Calculated properties

Q: What does r2SCAN meta-GGA give for cleavage fracture on a (110) plane decorated with Al_Ru substitutional defects in RuAl (ruthenium aluminide) (space group Pm-3m, cubic) (1.99 Al per nm² or 1 per 4 primitive cells of the plane, neutral cell, cut between atomic planes 2.11 Å apart, with Ru and Al outermost on both sides, with Al on the relaxed surface after cleaving) (remark: r2SCAN probably overstates the clean faces' magnetism)?
A: The QTAIM atomic charge q(Al) is 0.73 e, the d_min(Al-Ru) is 2.749 Å, the vertical position of Al with respect to the outermost host atom (positive outward) is 0.07 Å and the Al site moment, m(Al) is 0.00 μB.

Task: estimate the r2SCAN+rVV10//rev-vdW-DF2 result for Co(CO) adsorbed on Al/Co-terminated CoAl(110) precovered with 5.5 AlCl per nm² (0.91 nm² cell) (remark: the same calculation in rev-vdW-DF2 missed its lab check on clean surfaces; the slab's lower magnetic state isn't used).
Answer: E_f (vs. Co(s), CH4(g), H2O(g), H2(g)) 1.75 eV

Q: What does DD-RSH-CAM give for Sr_Zr in HfZrO4 (HZO) (space group P2_1, monoclinic) (atomically ordered alloy) (remark: this charge state isn't settled)?
A: The nearest-neighbour distance dNN of Sr (neighbour: O), charge +2 is 2.37 Å and the off-center distance of the Sr dopant, charge state +2 is 0.53 Å.

Task: estimate the ωB97M-V//ωB97X-D3(BJ) result for the gas-phase ion-pair formation e⁻ + Hf(NH2)2(NMe2) → Hf(NH2)2⁻ + NMe2⁺ (rearranged) + e⁻ (remark: not checked against measurements).
Answer: Eth (thermochemical, 0 K) 9.41 eV

Task: estimate the HSE06 on r2SCAN geometries result for substitutional Mo on the Si site at the 90° Shockley partial dislocation in Si (silicon) (space group Fd-3m, cubic) (Burgers vector 1/6⟨112⟩, line along ⟨110⟩, glide plane (111), core structure: glide set, with the single-period reconstruction, one defect per 15.4 Å of line) (remark: the same calculation in r2SCAN missed its lab check).
Answer: Eb to the dislocation (Eb > 0 attractive), EF at midgap, q_core = -1, q_bulk = 0 1.08 eV, dislocation binding energy of the defect with charge 0, positive if attractive 1.05 eV and dislocation binding energy of the defect with charge -1, positive if attractive 1.63 eV

Task: estimate the r2SCAN+rVV10//rev-vdW-DF2 result for CH3CH2CH2* → CH3CH2CH* + H* on the Si-terminated Mo5Si3(110) surface (remark: not checked against measurements).
Answer: reaction energy relative to isolated adsorbed species, without coadsorbate interactions -0.15 eV

Q: What does ωB97X-D3(BJ) give for the insertion reaction SiH(CH3)3 + SiCl2 → CH3SiH(CH3)SiCl2CH3 in the gas phase?
A: The entropy of activation at 298 K with respect to the free reactants (singlet channel, 1 bar standard state) is -177.3 J/(mol K) and the ZPVE term in the enthalpy barrier for the singlet channel with respect to infinitely separated reactants is 4.9 kJ mol⁻¹.

Q: What does HSE06 hybrid DFT give for P on Si's site with added H near the interface of nitrided SiO2 on 4H-SiC(11-20) (interface 1, 2.2 Å inside the 4H-SiC) (remark: one site in one model; its depth differs with its charge; this method missed its lab check)?
A: The trap energy ET − EV for the +2/0 transition, with EV of 4H-SiC is 2.21 eV.

Task: estimate the rev-vdW-DF2//r2SCAN+rVV10 result for the reaction Zr(NMe2)4 → Zr(NMe2)3* + NMe2* (dissociative adsorption) on clean m-ZrO2(-111) (calculated in a cell of 1.33 square nanometers) (remark: r2SCAN+rVV10 missed its lab check on barriers; a higher saddle may lie on the way; a lower path may exist; other bonds change too; the saddle covers only a later part of the step; the saddle covers only part of the step).
Answer: activation barrier for the reverse reaction 0.32 eV

Q: What does HSE06 hybrid DFT give for (V_O + H) near the interface of cation-terminated In0.5Ga0.5As(001) with overlying Al2O3 (In0.5Ga0.5As side, 0.1 Å from interface 1, i.e. the upper (001) face of In0.5Ga0.5As with cation termination meeting Al2O3) (remark: one site in one model; one charge is only metastable; the passivant doesn't stay bonded at the defect; this method missed its lab check)?
A: The thermodynamic charge transition level ε(+1/0) referenced to the In0.5Ga0.5As valence band maximum is 1.20 eV, the thermodynamic charge transition level ε(+1/-1) referenced to the In0.5Ga0.5As valence band maximum is 1.09 eV and the thermodynamic charge transition level ε(0/-1) referenced to the In0.5Ga0.5As valence band maximum is 0.99 eV.

Q: What does r2SCAN meta-GGA give for a Ga atom (bonded to 4 O; 3.59 Å from the defect) at an O vacancy (charge 0; the missing O was bonded to 2 In and 1 Ga; nearest metals In at 1.9 Å, In at 2.1 Å, Ga at 2.1 Å, In at 3.4 Å and In at 3.5 Å) in amorphous InGaO_x (In/Ga = 3/1) (remark: not checked against measurements; a learned potential made the glass; it may ionize in a larger cell; with the core hole its sign may differ)?
A: The Ga 1s binding energy shift without final-state effects, relative to the Ga average in the defect-free film is -0.07 eV and the initial-state gallium 1s core-electron binding energy minus that of the same atom without the defect is -0.01 eV.

Task: estimate the TASK on r2SCAN+rVV10 geometries result for the short-circuited TiN(111)/Pca2_1-HfO2(001)/TiN(111) heterostructure with each electrode terminated by its Ti plane (8 cation planes thick, rock-salt TiN strained to fit the film, abrupt single-domain model, polarization counted from cubic fluorite, with 1/2 O added for each outermost cation at its top interface, polarized away from the top interface) (remark: the same calculation in HSE06 missed its lab check).
Answer: electron Schottky barrier height with polarization pointing away from the interface 1.34 eV, electron barrier height for polarization directed toward the interface 1.70 eV, hole barrier Φh at the interface with negative bound polarization charge 4.52 eV and hole barrier height for polarization directed toward the interface 4.16 eV

Q: What does rev-vdW-DF2 give for an ordered monolayer of the phosphonic acid C7H9O3P (R-PO(OH)2 → RPO3H* + ½ H2, R = benzyl) on Ru(0001) (clean surface) (areal density 3.97 nm⁻², 2-molecule supercell) (remark: this kind of calculation missed its lab check)?
A: The coating thickness t (highest atom of the surface before coating to highest atom of the monolayer, H ignored) is 7.1 Å.

Task: estimate the r2SCAN on HSE06 geometries result for As on Ga's site next to interstitial H in zinc-blende GaAs (space group F-43m) (charge 0, spin 1/2, about C3v symmetry, nucleus: As with 3 Ga at 2.45 to 2.46 Å and 1 As at 2.52 Å, with the most spin, mean of 3 alike) (remark: this charge is never the stable one).
Answer: CQ(⁷⁵As) 94.3 MHz and spin density integrated over the atom's Voronoi cell 0.182 electrons

Task: estimate the HSE06 (relaxed in HSE06) result for a molecule of N2 occupying an interstice in an amorphous oxide of In and Ga in the atomic ratio 1:5 (mean over sites beside voids) (remark: a learned potential made the glass; not checked against measurements; a lower hop is often missed; one hop doesn't show how mobile it is).
Answer: minimum energy barrier for one N2 hop to another site at charge 0 2.00 eV

Q: What does RPBE give for diffusion of the pair of substitutional S and a vacancy on Si sites along the Σ5 (310)[001] symmetric tilt grain boundary in fluorite CoSi2 (remark: not checked against measurements)?
A: The point-defect segregation energy from bulk CoSi2 (negative if exothermic) is -2.12 eV.

Q: What does RPBE//rev-vdW-DF2 give for the reaction Rh(acac)(cod)* → Rh(acac)* + cod* on Rh(111) precovered with 0.6 acac per nm² (1.57 nm² cell, acac: acetylacetonate, cod: 1,5-cyclooctadiene) (remark: DFT didn't follow the whole path; the reactant is unbound in this method, so this means little)?
A: The intrinsic activation energy of the surface step, from the adsorbed reactant is 1.80 eV.

Q: What does r2SCAN+rVV10 give for the etch step (*N)2(*NH)SiCl + H2O(g) → (*N)2SiCl(OH)···*NH2 (H2O adding across the Si-N back bond (to *NH)) on β-Si3N4(0001) with 6.0 Cl and 6.0 NH per nm² (1.50 nm² cell) (remark: other bonds change too; the product isn't quite the equation's)?
A: The vibrational zero-point correction to the product energy with respect to the infinitely separated reactants is 0.12 eV.

Q: What does r2SCAN meta-GGA give for an In atom (with a share of the trapped electrons; neighbours O at 2.28, 2.30, 2.31 and 2.40 Å; nearest metal Ga at 2.81 Å; 3.18 Å from the defect) at interstitial H (charge -1; as a hydroxyl; nearest metals Zn at 2.7 Å, Ga at 2.7 Å, Ga at 2.9 Å, In at 2.9 Å and Ga at 3.2 Å) in a-InGaZnO (In:Ga:Zn = 1:3:2) (remark: a learned potential made the glass; metals trap two of the electrons, and in HSE06 such forms are almost never as stable as charge +1)?
A: The defect-induced increase in the s-electron population of the atom's sphere is 0.27.

Task: estimate the RPBE//r2SCAN+rVV10 result for the etch step (*O)3Si(OCH3) + HF(g) → (*O)3SiF + CH3OH(g) (HF replacing OCH3) on OCH3-terminated α-cristobalite SiO2(101) at 4.9 OCH3 nm⁻² (computational cell spanning 1.63 nm² in the surface plane) (remark: not checked against measurements).
Answer: adsorption energy E_ads before reaction (negative = exothermic) -0.15 eV, E_rxn (non-interacting products minus non-interacting reactants) -0.57 eV, E(adsorbed products) − E(separated reactants) -0.46 eV and energy required to desorb the volatile reaction product -0.12 eV

Task: estimate the HSE06 + transition-state theory with a kT/h prefactor result for an O vacancy near the interface of amorphous SiO2 on β-Ga2O3(-201) (0.4 Å into the amorphous SiO2 from interface 1, total charge 0, reaction: the O vacancy + H2 → 2 H on its cations) (remark: one path at one site in one model; not checked against measurements).
Answer: decadic logarithm of the forward rate constant in 1/s, corrected for zero-point energy, at 125 °C 8.1, decadic logarithm of the forward rate constant in 1/s, corrected for zero-point energy, at 400 °C 10.3, log10 of the backward rate constant in s⁻¹, including ZPE correction, at 125 °C -23.9 and log10 of the backward rate constant in s⁻¹, including ZPE correction, at 400 °C -8.6

Task: estimate the harmonic transition-state theory on rev-vdW-DF2 result for the reaction Ni(CH2CHCH2)(Cp)* + H* → Ni(CH2CHCH2)* + CpH* on Ni/Si-terminated NiSi(010) (axes b < a < c) (remark: this method missed its lab check on barriers; the saddle is only one stage's, and another may be higher; DFT didn't follow the whole path).
Answer: log10 k_fwd (s⁻¹ per site, unit coverages) at 200 °C 1.0, log10 k_fwd (s⁻¹ per site, unit coverages) at 300 °C 3.1, log10 k_fwd (s⁻¹ per site, unit coverages) at 400 °C 4.6 and log10 of the site-normalized backward rate constant in s⁻¹ at unit coverages, 300 °C -10.9

Task: estimate the rev-vdW-DF2 result for the band of the rock of CH3 bonded to Si (mixed with the antisymmetric Si-C stretch of CH3 bonded to Si; the 2nd highest in wavenumber of 3 such; 2 modes per cell) at the reacting site after the step SiMe3(NMe2) → SiMe3* + NMe2* on bare (111)-oriented Al (cell covering 1.1 square nanometres) (remark: not checked against measurements; the product may have lower forms).
Answer: infrared intensity per cell for polarization perpendicular to the surface 0.2 km/mol

Q: What does r2SCAN-D4/SMD//B3LYP-D4 give for CH3C(O)OOH + GeH2F(SiH3) → CH3COOH + GeH2F(OSiH3) (in water) (purely implicit solvation in pure water, undissociated molecules at 1 M) (remark: checked against only a few measurements)?
A: The free energy of reaction ΔGr (T = 25 °C) is -432.0 kJ mol⁻¹.

Q: What does LAK with a full core hole on r2SCAN geometries give for an O atom (neighbours Ga at 1.83 Å (which has 4 O), Ga at 1.95 Å (5 O), Zn at 2.14 Å (4 O), Zn at 2.37 Å (5 O); 2.97 Å from the defect) at an O vacancy (charge +2; the missing O was bonded to 2 Ga and 1 Zn; nearest metals Zn at 2.8 Å, Ga at 2.9 Å, Ga at 3.0 Å, Zn at 3.0 Å and Ga at 3.3 Å) in amorphous GaZnO_x (Ga/Zn = 1/2) (spectral broadening 1 eV, measured ZnO peak used as the energy calibration standard) (remark: such values missed their lab check; a learned potential made the glass; includes a lasting rearrangement of the glass)?
A: The E_onset (O K-edge, σ = 0.25 Mb) is 532.24 eV, the intensity-weighted mean energy of the O K-edge absorption (528–548 eV) is 538.46 eV, the 1st peak energy in O K-XANES (of 2 peaks) is 534.6 eV and the energy of the 2nd of 2 peaks in the O K-edge XANES is 543.8 eV.

Q: What does rev-vdW-DF2 give for the reaction Co(Me-amd)2(g) + 1/2 CH3OH(g) → Co(s) + 4 HCN(g) + 1/2 CO(g) + 4 CH4(g) (Me-amd: N,N'-dimethylacetamidinate) (remark: this method missed its lab check, putting depositions too far uphill)?
A: The ΔEel for the reaction is 2.99 eV, the reaction free energy at 200 °C with each gas at 1 bar is -2.39 eV, the reaction free energy at 300 °C with each gas at 1 bar is -3.38 eV and the reaction free energy at 400 °C with each gas at 1 bar is -4.35 eV.

Q: What does DD-r2SCAN give for H_i-Y_Hf in monoclinic hafnium oxide (energetically preferred configuration in each charge state) (remark: not checked against measurements)?
A: The (0/+) level relative to the valence band maximum is 0.77 eV, the ∂(ε(+1/0) − E_VBM)/∂P is 2 meV/GPa and the pressure coefficient of the energy separation from the (+1/0) level up to the CBM is 6 meV/GPa.

Task: estimate the rev-vdW-DF2 result for the band of the twist of CH2 bonded to C and Ir (mixed with the bend of CH bonded to two C, Ir and Pt; one mode per cell) at the reacting site after the step Pt(MeCp)Me3 → C9H15Pt* + H* (Pt(MeCp)Me3 dissociates at a C-H bond of the ring's methyl) on bare Ir(111) (1.0 nm² cell) (remark: not checked against measurements; the product may have lower forms).
Answer: infrared intensity per cell for polarization perpendicular to the surface 0.0 km/mol

Q: What does r2SCAN+rVV10 give for a single Pd adatom on Ti(0001) (unreacted with the surface) (remark: this method missed its lab check; the slab's magnetism may be an artefact)?
A: The binding energy relative to the free atom (positive = bound) is 4.99 eV.

Q: What does ωB97M-V//ωB97X-D3(BJ) give for the dissociative ionization of the gas-phase pyridine adduct MoCl5·py by electron impact into MoCl4·py⁺, neutral Cl and 2 electrons (py: pyridine) (remark: not checked against measurements)?
A: The Eth (thermochemical, 0 K) is 9.85 eV.

Q: What does RPBE ΔSCF on r2SCAN+rVV10 geometries give for a C atom (bonded to 3 H and C; one of 2 alike) of intact adsorbed HNEt2 on adsorbate-free Cu (111) facet (1.14 nm⁻² coverage) (remark: not checked against measurements; the hole is probably overscreened in this small cell)?
A: The core-level C 1s binding-energy shift (relative to C bonded to 3 H and C in gaseous HNEt2, after adding the adsorbate-free surface's work function) is -0.90 eV.

Task: estimate the HSE06 on r2SCAN geometries result for an O atom (bonded to 1 In, 1 Ga and 2 Zn at 1.92 to 2.23 Å) in amorphous InGaZnO4 (cooled at 3 K/ps) (defect-free, quenched sample 6) (remark: such values missed their lab check; a learned potential made the glass).
Answer: oxygen-17 quadrupolar coupling C_Q 3.16 MHz